DFT results

According to r²SCAN, La2MgZnS5 [Cmc21] (at 300 K) has a lattice thermal conductivity of 2.4 W/(m K), an isotopically pure lattice thermal conductivity of 2.4 W/(m K), a lattice thermal conductivity in 100 nm grains of 1.7 W/(m K), a lattice thermal diffusivity of 1.4 mm²/s, an isochoric heat capacity of 1.78 MJ/(m³ K) and a heat capacity weighted anharmonic linewidth percent of frequency of 2.7.

At the r2SCAN+U level, triclinic ZnCo(PO4)(OH) [P-1, triclinic] (at 300 kelvin) shows a lattice thermal conductivity (a) of 4.8 W/(m K), a lattice thermal conductivity (b) of 5.4 W/(m K) and a lattice thermal conductivity (c) of 3.4 W/(m K).

At the r2SCAN+U level, orthorhombic MgNiSnO4 [Imma, orthorhombic] (at 300 kelvin) shows a lattice thermal conductivity (a) of 25 W/(m K), a lattice thermal conductivity (b) of 30 W/(m K) and a lattice thermal conductivity (c) of 24 W/(m K).

According to r²SCAN, high-pressure clinoenstatite (magnesium metasilicate) (at 300 kelvin) has a lattice thermal conductivity (a) of 10 W/(m K), a lattice thermal conductivity (b) of 9.4 W/(m K) and a lattice thermal conductivity (c) of 16 W/(m K). In the lab, MgSiO3 (enstatite, Pbca) shows a thermal conductivity of 4.47 W/(m K) (293 K) and a thermal conductivity of 4.34 W/(m K) (293 K).

At the r2SCAN+rVV10 level, InGeSe3 [P-31m] (at 300 K) shows a lattice thermal conductivity of 3.5 W/(m K), an isotopically pure lattice thermal conductivity of 3.5 W/(m K), a lattice thermal conductivity in 100 nm grains of 2.1 W/(m K), a lattice thermal diffusivity of 2.2 mm²/s, an isochoric heat capacity of 1.54 MJ/(m³ K) and a heat capacity weighted anharmonic linewidth percent of frequency of 1.9.

At the r2SCAN+rVV10 level, orthorhombic RhOF [Pmmn, orthorhombic] (at 300 kelvin) shows a lattice thermal conductivity of 64 W/(m K), an isotopically pure lattice thermal conductivity of 64 W/(m K), a lattice thermal conductivity in 100 nm grains of 33 W/(m K), a lattice thermal diffusivity of 23 mm²/s, an isochoric heat capacity of 2.73 MJ/(m³ K) and a heat capacity weighted anharmonic linewidth percent of frequency of 0.51.

According to r²SCAN, orthorhombic PtP2O6 [Pmna, orthorhombic] (at 600 kelvin) has a lattice thermal conductivity (a) of 6.1 W/(m K), a lattice thermal conductivity (b) of 11 W/(m K) and a lattice thermal conductivity (c) of 6.4 W/(m K).

At the r²SCAN level, SrSe2O5 [P-1] (at 600 K) shows a lattice thermal conductivity (a) of 0.94 W/(m K), a lattice thermal conductivity (b) of 0.80 W/(m K) and a lattice thermal conductivity (c) of 0.72 W/(m K).

At the r²SCAN level, tetragonal Cu2ZnO4 [I41/a, tetragonal] (at 300 kelvin) shows a lattice thermal conductivity (a) of 8.3 W/(m K), a lattice thermal conductivity (b) of 8.3 W/(m K) and a lattice thermal conductivity (c) of 10 W/(m K).

According to r2SCAN+rVV10, CuGa2AsTe2 [I-4m2] (at 600 K) has a lattice thermal conductivity (a) of 7.0 W/(m K), a lattice thermal conductivity (b) of 7.0 W/(m K) and a lattice thermal conductivity (c) of 4.4 W/(m K).

At the r²SCAN level, GdS2 [P21/c] (at 600 K) shows a lattice thermal conductivity of 1.5 W/(m K), an isotopically pure lattice thermal conductivity of 1.5 W/(m K), a lattice thermal conductivity in 100 nm grains of 1.2 W/(m K), a lattice thermal diffusivity of 0.75 mm²/s, an isochoric heat capacity of 1.95 MJ/(m³ K) and a heat capacity weighted anharmonic linewidth percent of frequency of 4.4.

According to r2SCAN+rVV10, orthorhombic K2CoSe2 [Ibam, orthorhombic] (at 300 kelvin) has a lattice thermal conductivity (a) of 1.2 W/(m K), a lattice thermal conductivity (b) of 0.90 W/(m K) and a lattice thermal conductivity (c) of 1.9 W/(m K).

At the r2SCAN+rVV10 level, hexagonal indium sulfide [P61, hexagonal] (at 300 kelvin) shows a lattice thermal conductivity (a) of 2.0 W/(m K), a lattice thermal conductivity (b) of 2.0 W/(m K) and a lattice thermal conductivity (c) of 2.4 W/(m K).

According to r²SCAN, trigonal LaCuZnP2 [P3m1, trigonal] (at 600 kelvin) has a lattice thermal conductivity (a) of 2.8 W/(m K), a lattice thermal conductivity (b) of 2.8 W/(m K) and a lattice thermal conductivity (c) of 1.3 W/(m K).

At the r²SCAN level, CrB-type YGe (at 600 kelvin) (remark: metallic, and in good metals electrons carry most of the heat; by r2SCAN, their part is 26 W/(m K) at 300 K; the lattice part leaves out scattering by electrons, so may be too high) shows a lattice thermal conductivity (a) of 8.5 W/(m K), a lattice thermal conductivity (b) of 4.2 W/(m K) and a lattice thermal conductivity (c) of 7.9 W/(m K).

According to r²SCAN, Sr5Au2O8 [I4/mmm] (at 600 K) has a lattice thermal conductivity (a) of 2.4 W/(m K), a lattice thermal conductivity (b) of 2.4 W/(m K) and a lattice thermal conductivity (c) of 2.6 W/(m K).

At the r²SCAN level, monoclinic CuCrHfS4 [Cm, monoclinic] (at 600 kelvin) shows a lattice thermal conductivity of 2.0 W/(m K), an isotopically pure lattice thermal conductivity of 2.0 W/(m K), a lattice thermal conductivity in 100 nm grains of 1.4 W/(m K), a lattice thermal diffusivity of 0.97 mm²/s, an isochoric heat capacity of 2.06 MJ/(m³ K) and a heat capacity weighted anharmonic linewidth percent of frequency of 7.0.

According to r²SCAN, trigonal MgZnSeS [P3m1, trigonal] (at 300 kelvin) has a lattice thermal conductivity of 17 W/(m K), an isotopically pure lattice thermal conductivity of 18 W/(m K), a lattice thermal conductivity in 100 nm grains of 8.3 W/(m K), a lattice thermal diffusivity of 10 mm²/s, an isochoric heat capacity of 1.66 MJ/(m³ K) and a heat capacity weighted anharmonic linewidth percent of frequency of 1.0.

At the r²SCAN level, orthorhombic Mg2AlO2(BO3) [Pbam, orthorhombic] (at 300 kelvin) shows a lattice thermal conductivity (a) of 17 W/(m K), a lattice thermal conductivity (b) of 12 W/(m K) and a lattice thermal conductivity (c) of 29 W/(m K).

According to r2SCAN+U, triclinic BaV3O8 [P-1, triclinic] (at 300 kelvin) has a lattice thermal conductivity (a) of 3.0 W/(m K), a lattice thermal conductivity (b) of 2.8 W/(m K) and a lattice thermal conductivity (c) of 1.8 W/(m K).

According to r²SCAN, tetragonal TaVO5 [P4/n, tetragonal] (at 600 kelvin) has a lattice thermal conductivity of 3.0 W/(m K), an isotopically pure lattice thermal conductivity of 3.0 W/(m K), a lattice thermal conductivity in 100 nm grains of 2.5 W/(m K), a lattice thermal diffusivity of 1.0 mm²/s, an isochoric heat capacity of 2.89 MJ/(m³ K) and a heat capacity weighted anharmonic linewidth percent of frequency of 5.5.

According to r2SCAN+U, monoclinic AlVW2O8 [P2/c, monoclinic] (at 600 kelvin) has a lattice thermal conductivity (a) of 6.0 W/(m K), a lattice thermal conductivity (b) of 4.7 W/(m K) and a lattice thermal conductivity (c) of 5.1 W/(m K).

At the r2SCAN+rVV10 level, trigonal Sr2CaBi2 [P-3m1, trigonal] (at 300 kelvin) shows a lattice thermal conductivity (a) of 1.3 W/(m K), a lattice thermal conductivity (b) of 1.3 W/(m K) and a lattice thermal conductivity (c) of 1.5 W/(m K).

At the r²SCAN level, tetragonal Zn2SnSiAs4 [I-42m, tetragonal] (at 300 kelvin) shows a lattice thermal conductivity (a) of 18 W/(m K), a lattice thermal conductivity (b) of 18 W/(m K) and a lattice thermal conductivity (c) of 15 W/(m K).